initially bare Ir(100), after adsorbing 13.6 Br per nm², reaction HBr(g) → Br(surface) + 1/2 H2(g), 1.18 nm² cell; rev-vdW-DF2//r2SCAN+rVV10 (remark: r2SCAN+rVV10 missed its lab check; a rebuilt layer, which a real surface needn't reach); integral reaction energy at this coverage, averaged from zero coverage -0.71 eV
Al2O3 film on the Si(001) substrate, O atom (bonded to 3 Al at 1.79 to 1.94 Å; 6.4 Å from the defect's centre; 2.8 Å into the amorphous Al2O3 from the interface) at an O vacancy with added 2 H (charge 0; 0.2 Å into the Si from the interface) in a stack; r2SCAN ΔSCF on HSE06 geometries (remark: atoms' shifts narrowly missed their lab check; one small model of the interface; includes a wider rearrangement of the stack); O 1s core-electron binding energy shift (ΔCEBE), zeroed at the interior average of the amorphous Al2O3 film without the defect -0.42 eV
P_W substitutional defect in amorphous W64B20N16, mean over sites; PBEsol on r2SCAN geometries (remark: not checked against measurements; a learned potential made the glass; some hops don't start from their lowest state; sites were chosen for an easy hop of the host's atom); energy barrier for hopping into an adjacent W vacancy 0.36 eV
fluorinated (111) surface of cubic bixbyite In2O3 with 3.4 bridging F atoms per nm², surface O atom (bonded to H and 3 In; 0.9 Å below the adsorbate-free surface's top heavy atom) beside reacted hexafluoroacetylacetone (enol) (split into C5HF6O2 (on In) and H (on O)), coverage 0.56 per nm²; HSE06 ΔSCF on r2SCAN+rVV10 geometries (remark: its lab check passed, but had no case like this; other products may be lower); O 1s binding energy (referenced to the vacuum level of the adsorbate-free surface, calibrated to one measured line) 537.83 eV; O 1s BE shift from the substrate signal 2.46 eV
low-quartz SiO2 (0001) surface covered with geminal silanols at 9.7 OH groups per nm², etch step (*O)2SiF(OH) + HF(g) + H2O(g) → (*O)2SiF2 + H2O(g) + H2O(g) (HF replacing OH, with H2O as the proton's relay), 1.44 nm² cell; r2SCAN+rVV10; newly formed Si–F bond distance in the product state 1.58 angstrom
am-Ga2O3, O atom (neighbours Ga at 1.83 Å (which has 4 O), Ga at 1.89 Å (6 O), Ga at 2.07 Å (5 O)), defect-free, quenched sample 7, 1 eV broadening, energy scale calibrated to ZnO's measured peak; r2SCAN with half a core hole (remark: not checked against measurements; a learned potential made the glass); O K-edge absorption cross section at the 1st of 3 peaks 1.03 Mb; peak absorption cross section at the oxygen K edge (2nd peak out of 3) 1.19 Mb; photoabsorption cross-section σ at the 3rd of 3 O K-edge peaks 0.46 Mb
gaseous GaCl2(hmds), name: (bis(trimethylsilyl)amido)dichlorogallium; binary-encounter-Bethe (BEB) theory on G0W0 levels//ωB97X-D3(BJ) (remark: not checked against measurements); electron-impact ionisation rate coefficient for Maxwellian electrons at kT = 2 eV 7.1e-16 m³/s; electron-impact ionisation rate coefficient for Maxwellian electrons at kT = 3 eV 6.6e-15 m³/s; electron-impact ionisation rate coefficient for Maxwellian electrons at kT = 5 eV 4.7e-14 m³/s; electron-impact ionisation rate coefficient for Maxwellian electrons at kT = 10 eV 2.6e-13 m³/s
amorphous Ga-Zn oxide (Ga:Zn = 2:1), O atom (bonded to 2 Ga and 1 Zn; 2.99 Å from the defect) at an O vacancy holding one H (charge -1; as H on metal; the missing O was bonded to 3 Ga; nearest metals Ga at 1.6 Å, Ga at 1.7 Å, Ga at 2.2 Å, Zn at 3.3 Å and Ga at 3.5 Å); HSE06 on r2SCAN geometries (remark: such values missed their lab check; a learned potential made the glass; metals trap two of the electrons); ¹⁷O quadrupolar coupling constant C_Q 4.72 MHz
hydrogen interstitial defect in amorphous In-Sn-Zn oxide of metal composition In:Sn:Zn = 3:1:2, 145-atom sample no. 5; r²SCAN (remark: a learned potential made the glass; not checked against measurements); all-O-site mean energy relative to the global minimum found, q = +1 0.88 eV; σ(E) across all O sites at charge +1 0.38 eV
zinc-blende gallium arsenide (F-43m), pair made of Se replacing As and Si replacing As, charge 0, Cs symmetry, local vibrational mode: the 3rd highest of 3, mainly a stretch of Ga-Si; r²SCAN; proportion of the vibrational mode's kinetic energy localised on the silicon of the defect 0.78; kinetic energy fraction of the mode localized on a Ga neighbor at 2.38 Å from the defect Si 0.14; kinetic energy fraction of the mode localized on a Ga neighbor at 2.36 Å from the defect Si 0.06; angular deviation from ⟨111⟩ of the motion of the silicon atom in the defect 17 deg
elementary step BH3* → BH2* + H* on the Ru(0001) surface precovered by 3.1 Me-amd nm⁻², 1.59 nm² cell, Me-amd: N,N'-dimethylacetamidinate; rev-vdW-DF2 (remark: this method missed its lab check on clean surfaces' barriers); barrier height from the adsorbed reactant to the transition state 0.19 eV; reverse activation barrier from the separately adsorbed products 0.16 eV
In-Ga-Zn oxide (amorphous, 3:2:1 metal atomic ratio), Zn atom (bonded to 4 O; 1.88 Å from the defect) at an O vacancy with one H 6.8 Å away (charge +1; as H on metal; the missing O was bonded to 2 In, 1 Ga and 1 Zn; the metals nearest to the vacant site are Zn at 1.9 Å, In at 1.9 Å, Ga at 2.3 Å, In at 2.5 Å and In at 3.4 Å); r²SCAN (remark: not checked against measurements; a learned potential made the glass; includes a lasting rearrangement of the glass; without the cell's charged background, about 0.2 eV higher per unit of positive charge; with the core hole its sign may differ); initial-state ΔBE(Zn 1s) vs. the Zn mean in the defect-free film 0.28 eV; initial-state ΔBE(Zn 1s) vs. the same atom without the defect 0.29 eV
Cu (copper) (Fm-3m), Ag-S complex formed by replacing two Cu atoms with one Ag and one S, 108-site supercell, 4.38 Å apart, on lattice sites 4.37 Å apart, sharing 2 host neighbours; PBEsol on rescaled r2SCAN geometries (remark: the same calculation in r2SCAN missed its lab check on indium's pairs in Cu and Ag); Eb (positive if bound) 0.008 eV
monoclinic hafnium oxide, pair made of Sc replacing Hf and W replacing Hf, charge +2, spin 1/2, about C1 symmetry, nucleus: O with 3 Hf at 2.03 to 2.16 Å, 2.75 Å from the atom with the most spin; r2SCAN on HSE06 geometries; ¹⁷O CQ -1.54 MHz; net spin within the atom's Voronoi cell 0.081 electrons
interstitial H near the β-Ga2O3(-201)/a-Al2O3 interface, 4.3 Å into the β-Ga2O3 from interface 1, bonded to 1 O at charge +1, bonded to 2 Ga at charge -1; HISS (remark: one site in one model; the same calculation in HSE06 missed its lab check); (+1/-1) trap energy level above the β-Ga2O3 valence band (ET − EV) 5.10 eV
zinc-blende gallium phosphide (F-43m), Cl replacing P, neutral, Cl relaxed off the site; GGA-PBEsol (remark: rough, as an atom is too loosely held to be harmonic); spring constant for stretching between chlorine and each of the 2 closest gallium atoms adjacent to it or to its initial position 2.5 eV/Å²; k_stretch(Cl–Ga) for the 3rd–4th closest Ga to Cl among those adjacent to it or to its initial site 1.0 eV/Å²
single Ni-for-Si substitution 4.6 Å deep in the Si/Ti-terminated C54-TiSi2(131) slab, axes a < b < c; BEEF-vdW on rescaled rev-vdW-DF2 geometries (remark: the same calculation in rev-vdW-DF2 missed its lab check on pure metals); energy change on replacing one Si with Ni (solid Si and ferromagnetic solid Ni reservoirs) 1.13 eV
scission of the Si-N bond of SiF3-N(SiH3)2 (a Si3N4 model cluster) by HF2⁻ in aqueous solution, no further explicit waters, etchant at 1 mol/L, associative path; DLPNO-CCSD(T)/CBS//B3LYP-D4 plus ωB97M-V/SMD solvation (remark: this method missed its lab check; no saddle was found, so a constrained structure stands in for it; in ωB97M-V/SMD it lies below a neighboring minimum, so is no barrier from that side; with so few waters the separated reactants lie too high, so the etchant seems too reactive); free energy of the Si–F bond-forming transition state TS1 relative to the isolated reactants at 25 °C 27.5 kJ mol⁻¹
interfacial diffusion of O at the Ir(111)/β-Si3N4(0001) coincidence interface, matched at 25:3 surface cells, rotated by 30°, Si3N4 strained by 3.2% and 3.2%; GGA-PBEsol (remark: the same calculation in r2SCAN missed its lab check; an idealized interface; metastable, as the host can rebuild around the defect; some host atoms leave their sites in the lowest form); E_segr vs the solute in its ground-state site in bulk Ir (<0 = bound) -3.86 eV
HfZrO4 (HZO) (Pc), pair made of Sc replacing Hf and Sc replacing Hf, polar orthorhombic phase, Hf and Zr in alternate (001) planes, charge -1, spin 1/2, about C1 symmetry, nucleus: Sc with 7 O at 2.06 to 2.30 Å, part of the defect, 2.25 Å from the atom with the most spin; HSE06 (remark: this charge is never the stable one); net spin within the atom's Voronoi cell -0.010 electrons; local s-channel spin population (PAW-sphere projection) -0.001 electrons; p-projected spin magnetization within the atom's PAW sphere -0.002 electrons; d-projected spin magnetization within the atom's PAW sphere -0.010 electrons
amorphous In-Ga-Zn oxide (In:Ga:Zn = 10:1:1), O atom (neighbours Ga at 1.98 Å (which has 4 O), In at 2.10 Å (5 O), Zn at 2.11 Å (4 O); 2.47 Å from the defect) at an O vacancy holding one H (charge +1; as H on metal; the missing O was bonded to 1 In, 1 Ga and 1 Zn; nearest metals Ga at 1.8 Å, Zn at 2.0 Å, In at 2.2 Å, In at 3.3 Å and In at 3.7 Å); HSE06 on r2SCAN geometries (remark: such values missed their lab check; a learned potential made the glass; the structure isn't a minimum in HSE06); ¹⁷O quadrupolar coupling constant C_Q -4.20 MHz; EFG asymmetry parameter η 0.68
c-boron nitride, Ni replacing B, charge +1, spin 1, about Cs symmetry, nucleus: N with 3 B at 1.55 to 1.56 Å and 1 Ni at 1.77 Å, 1.77 Å from the atom with the most spin; PBEsol on HSE06 geometries; a_iso(¹⁴N) 1.14 MHz; ¹⁴N anisotropic hyperfine constant b (A∥ = a + 2b) -0.95 MHz; ¹⁴N quadrupole coupling constant e²qQ/h 2.32 MHz; net spin within the atom's Voronoi cell 0.043 electrons
bare Al(111) slab, C atom (in C6H5CoO; bonded to H, 2 C and Co; one of 5 alike) of the adsorbed product of the step CoCp(CO)2 → Co(C5H5)(CO)* + CO*, coverage 0.91 per nm²; r2SCAN on r2SCAN+rVV10 geometries (remark: the product may have lower forms; a charge-transfer final state, so the main line may lie higher); Bader charge of C with the core hole (hole charge included) -1.24 e; Bader electron gain ΔN of the adsorbate in response to core ionization (overestimates the transferred charge) 0.72
In-Ga-Zn oxide (amorphous, 3:1:1 metal atomic ratio), O atom (bonded to 2 In and 1 Ga; 2.99 Å from the defect) at an O vacancy holding one H (charge -1; as H on metal; the missing O was bonded to 3 In and 1 Zn; nearest metals In at 2.0 Å, Zn at 2.2 Å, In at 2.3 Å, In at 2.3 Å and Ga at 3.0 Å); LAK on r2SCAN geometries (remark: such values missed their lab check; a learned potential made the glass; it may ionize in a larger cell; metals trap two of the electrons, and in HSE06 such forms are almost never as stable as charge +1; includes a lasting rearrangement of the glass); ¹⁷O quadrupolar coupling constant C_Q 5.02 MHz
(0001)-oriented wurtzite-type Al0.67Sc0.33N between Ru(0001) electrodes at zero bias, 8 cation planes thick, ordered alloy with zigzag chains of the rarer cation, hcp Ru strained to fit the film, abrupt single-domain model, with 2/3 N added for each outermost cation at its top interface, polarized away from the top interface, at the interface that the polarization points away from; r2SCAN+rVV10 (remark: not checked against measurements); d_int (last cation plane of the film to first plane of the electrode) 3.16 angstrom; vertical buckling in the electrode's terminating layer at the interface 0.53 angstrom; Bader charge per unit area of the electrode half nearer the interface 5.13 e/nm²; average net charge on the film's outermost nitrogen atoms from Bader analysis -1.36 e; maximum protrusion of film nitrogen beyond the film's outermost cations 2.19 angstrom
interstitially incorporated N2 molecule in amorphous indium-zinc oxide (In:Zn molar ratio of 1:3); r²SCAN (remark: a learned potential made the glass; not checked against measurements; a lower hop is often missed; one hop doesn't show how mobile it is; the sites that gave a value needn't be typical); σ of the lowest single-hop migration energy Em of N2 over void-adjacent sites (q = 0) 0.36 eV
Si–O bond cleavage in Si(OH)2F-OSiH3 (a cluster model of SiO2) by H3PO4 in aqueous solution, 2 further explicit waters, etchant at 1 mol/L, associative path; ωB97M-V/SMD//B3LYP-D4 (remark: this method missed its lab check); gas-phase electronic contribution to the activation free energy at 25 °C -69.9 kJ mol⁻¹; continuum solvation contribution to ΔG‡ at 25 °C 61.7 kJ mol⁻¹; ZPE correction to the activation free energy at 25 °C 4.6 kJ mol⁻¹; thermal correction to ΔH‡ at 25 °C (ZPE not included) -4.9 kJ mol⁻¹; contribution of the entropy of activation to ΔG‡ at 25 °C (−TΔS‡) 64.0 kJ mol⁻¹
non-crystalline In-Ga oxide of metal composition In:Ga = 1:2, O atom (neighbours Ga at 1.80 Å (which has 4 O), Ga at 1.87 Å (5 O), In at 2.19 Å (6 O); 2.49 Å from the defect) at an O vacancy (charge +2; the missing O was bonded to 2 In and 2 Ga; nearest metals In at 2.1 Å, Ga at 2.4 Å, Ga at 2.5 Å, In at 2.5 Å and Ga at 3.6 Å), 1 eV broadening, energy scale calibrated to ZnO's measured peak; r2SCAN with half a core hole (remark: such values missed their lab check; a learned potential made the glass); leading-edge position of the O K-edge XAS at σ_abs = 0.25 Mb 532.33 eV; center of gravity of the O K-edge absorption from 528 to 548 eV 539.09 eV; oxygen K-edge absorption peak energy (1st of 3 peaks) 535.0 eV; position of the 2nd of 3 oxygen K-edge absorption peaks 539.4 eV; photon energy at the 3rd of 3 O K-edge absorption maxima 546.9 eV
the gas-phase dissociative ionization e⁻ + Se(NH2)(OtBu) → Se(NH2) + OtBu⁺ (rearranged) + 2 e⁻; ωB97M-V//ωB97X-D3(BJ) (remark: not checked against measurements); thermodynamic threshold energy at 0 K 8.08 eV
In-Ga-Zn oxide (amorphous, 1:2:1 metal atomic ratio), mean spectrum of 8 random O atoms, defect-free, quenched sample 7, 1 eV broadening, energy scale calibrated to ZnO's measured peak; LAK with a full core hole on r2SCAN geometries (remark: such values missed their lab check; a learned potential made the glass); leading-edge position of the O K-edge XAS at σ_abs = 0.25 Mb 532.28 eV; center of gravity of the O K-edge absorption from 528 to 548 eV 538.62 eV; oxygen K-edge absorption peak energy (1st of 2 peaks) 534.3 eV; position of the 2nd of 2 oxygen K-edge absorption peaks 537.6 eV
Mo3Si (Pm-3n), Ti migration by the vacancy mechanism, on Mo's site, paired with a vacancy of Mo; r²SCAN (remark: not checked against measurements); solute–vacancy binding energy (positive = attractive) -0.05 eV
the reaction Hf(N(CH3)2)3(Cp)* → Hf(cyclo[CCHCHCHCH])(N(CH3)2)3* + H* on Si-terminated HfSi(210) (axes b < c < a); rev-vdW-DF2 (remark: this method missed its lab check); barrier height from the adsorbed reactant to the transition state 0.72 eV; transition-state energy relative to the gas-phase reactant -0.90 eV